freestanding ZrO2 membrane with (001) faces and 6 cation layers, derived from the polar oIII polymorph (Pca2_1), polar axis c, 1×2 cell, with 2 × (OH⁻ added on the positive face and H⁺ added on the negative face), doped with 2 La for Zr and 1 O vacancy per 53 Å² cell, dopants in the outermost cation layer at the polarization's negative face by one-shot HSE06 on r²SCAN+rVV10 orbitals and geometries (remark: the same calculation in r2SCAN+rVV10 missed its lab check; the doped film is only metastable with the dopants in the middle; includes a rearrangement of a face with the dopants in the middle) -> energy change on moving La from the middle of the film to the given site (negative if favorable) -0.796 eV per La